* wurtzite AlN(0001) capacitor with short-circuited Pt(111) electrodes, 8 cation planes thick, fcc Pt strained to fit the film, abrupt single-domain model, with 1/3 N removed for each outermost cation at its top interface, polarized toward the top interface, planes counted from the interface that the polarization points away from: r2SCAN+rVV10 (remark: not checked against measurements; an electrode reconstructed) out-of-plane polar offset Δz(cation–anion) at cation plane 1 0.48 angstrom, out-of-plane polar offset Δz(cation–anion) at cation plane 2 0.55 angstrom, out-of-plane polar offset Δz(cation–anion) at cation plane 3 0.56 angstrom, out-of-plane polar offset Δz(cation–anion) at cation plane 4 0.56 angstrom, out-of-plane polar offset Δz(cation–anion) at cation plane 5 0.56 angstrom, out-of-plane polar offset Δz(cation–anion) at cation plane 6 0.56 angstrom
* slab of Pca2_1 Hf0.5Zr0.5O2(111) in contact on both sides with the (111) surface of short-circuited platinum electrodes, 6 cation planes thick, ordered alloy, fcc Pt strained to fit the film, abrupt single-domain model, polarization counted from cubic fluorite, polarized from bottom to top, with one O vacancy just under cation plane 2 from the bottom (by its place in the cubic fluorite), on a site that is fourfold in the bulk, one per 45 Å², neutral cell, planes counted from the interface that the polarization points away from: r2SCAN+rVV10 (remark: not checked against measurements; an electrode reconstructed) out-of-plane polar offset Δz(cation–anion) at cation plane 1 -0.26 angstrom, out-of-plane polar offset Δz(cation–anion) at cation plane 2 0.02 angstrom, out-of-plane polar offset Δz(cation–anion) at cation plane 3 0.10 angstrom, out-of-plane polar offset Δz(cation–anion) at cation plane 4 0.14 angstrom, out-of-plane polar offset Δz(cation–anion) at cation plane 5 0.15 angstrom, out-of-plane polar offset Δz(cation–anion) at cation plane 6 0.21 angstrom
* wurtzite Al0.75Y0.25N(0001) sandwiched between short-circuited Zr(0001) electrodes, d = 8 cation planes, chain-ordered alloy, hcp Zr electrode strained to the film, single polar domain, plane numbering starting from the interface P points away from: r2SCAN+rVV10 (remark: not checked against measurements; an interface reacted) out-of-plane polar offset Δz(cation–anion) at cation plane 1 2.15 angstrom, out-of-plane polar offset Δz(cation–anion) at cation plane 2 0.60 angstrom, out-of-plane polar offset Δz(cation–anion) at cation plane 3 0.59 angstrom, out-of-plane polar offset Δz(cation–anion) at cation plane 4 0.59 angstrom, out-of-plane polar offset Δz(cation–anion) at cation plane 5 0.59 angstrom, out-of-plane polar offset Δz(cation–anion) at cation plane 6 0.61 angstrom
* polar Pca2_1 HfO2(001) slab between the (110) faces of two molybdenum electrodes shorted together, 8 cation planes thick, bcc Mo strained to fit the film, abrupt single-domain model, polarization counted from cubic fluorite, with 1 O added for each outermost cation at its top interface, polarized away from the top interface, planes counted from the interface that the polarization points away from: r2SCAN+rVV10 (remark: not checked against measurements) out-of-plane polar offset Δz(cation–anion) at cation plane 1 0.31 angstrom, out-of-plane polar offset Δz(cation–anion) at cation plane 2 0.28 angstrom, out-of-plane polar offset Δz(cation–anion) at cation plane 3 0.29 angstrom, out-of-plane polar offset Δz(cation–anion) at cation plane 4 0.29 angstrom, out-of-plane polar offset Δz(cation–anion) at cation plane 5 0.29 angstrom, out-of-plane polar offset Δz(cation–anion) at cation plane 6 0.29 angstrom
* polar Pca2_1 HfO2(001) slab between the (110) faces of two tungsten electrodes shorted together, 8 cation planes thick, bcc W strained to fit the film, abrupt single-domain model, polarization counted from cubic fluorite, with 1/2 O added and 1/2 H added for each outermost cation at its top interface, polarized away from the top interface, planes counted from the interface that the polarization points away from: r2SCAN+rVV10 (remark: not checked against measurements) out-of-plane polar offset Δz(cation–anion) at cation plane 1 0.29 angstrom, out-of-plane polar offset Δz(cation–anion) at cation plane 2 0.28 angstrom, out-of-plane polar offset Δz(cation–anion) at cation plane 3 0.30 angstrom, out-of-plane polar offset Δz(cation–anion) at cation plane 4 0.30 angstrom, out-of-plane polar offset Δz(cation–anion) at cation plane 5 0.30 angstrom, out-of-plane polar offset Δz(cation–anion) at cation plane 6 0.30 angstrom
* wurtzite Al0.67Sc0.33N(0001) capacitor with short-circuited W(110) electrodes, 8 cation planes thick, ordered alloy with zigzag chains of the rarer cation, bcc W strained to fit the film, abrupt single-domain model, with 2/3 N added for each outermost cation at its top interface, polarized away from the top interface, planes counted from the interface that the polarization points away from: r2SCAN+rVV10 (remark: not checked against measurements; an electrode reconstructed) out-of-plane polar offset Δz(cation–anion) at cation plane 1 0.43 angstrom, out-of-plane polar offset Δz(cation–anion) at cation plane 2 0.49 angstrom, out-of-plane polar offset Δz(cation–anion) at cation plane 3 0.49 angstrom, out-of-plane polar offset Δz(cation–anion) at cation plane 4 0.49 angstrom, out-of-plane polar offset Δz(cation–anion) at cation plane 5 0.49 angstrom, out-of-plane polar offset Δz(cation–anion) at cation plane 6 0.49 angstrom
* short-circuited capacitor of tetragonal P4mm KNbO3(001) with Rh-terminated RhAl(001) electrodes, 16 cation planes thick, ending in NbO2 below and KO above, CsCl-type RhAl strained to fit the film, abrupt single-domain model, polarized toward the top interface, reached by spontaneous reversal from the opposite polarity, planes counted from the interface that the polarization points away from: r2SCAN+rVV10 (remark: not checked against measurements; the electrode is strained by up to 5.6%) out-of-plane polar offset Δz(cation–anion) at cation plane 1 0.07 angstrom, out-of-plane polar offset Δz(cation–anion) at cation plane 2 0.12 angstrom, out-of-plane polar offset Δz(cation–anion) at cation plane 3 0.15 angstrom, out-of-plane polar offset Δz(cation–anion) at cation plane 4 0.10 angstrom, out-of-plane polar offset Δz(cation–anion) at cation plane 5 0.15 angstrom, out-of-plane polar offset Δz(cation–anion) at cation plane 6 0.10 angstrom
* wurtzite AlN(0001) capacitor with short-circuited Al(111) electrodes, 8 cation planes thick, fcc Al strained to fit the film, abrupt single-domain model, polarized from bottom to top, with one N vacancy in the layer of cation plane 3 from the bottom, one per 58 Å², neutral cell, planes counted from the interface that the polarization points away from: r2SCAN+rVV10 (remark: not checked against measurements; an electrode reconstructed) out-of-plane polar offset Δz(cation–anion) at cation plane 1 0.51 angstrom, out-of-plane polar offset Δz(cation–anion) at cation plane 2 0.50 angstrom, out-of-plane polar offset Δz(cation–anion) at cation plane 3 0.59 angstrom, out-of-plane polar offset Δz(cation–anion) at cation plane 4 0.60 angstrom, out-of-plane polar offset Δz(cation–anion) at cation plane 5 0.61 angstrom, out-of-plane polar offset Δz(cation–anion) at cation plane 6 0.61 angstrom